Simulation summary

Compound; Space group; Method; Result
CrMnO₄; Cmcm, no. 63; PBE+U; maximum spin magnetic moment on a single atom 4.550 Bohr magnetons
PbHgTe2; P3m1; HSEsol; calculated minimum direct band gap 1.056 eV
MoAg; Cmmm, no. 65; r2SCAN meta-GGA; volume per atom 16.2 A^3/atom
AgCrZrSe₄; P2/m, no. 10; DFT (PBE); ΔHf -0.77 eV atom⁻¹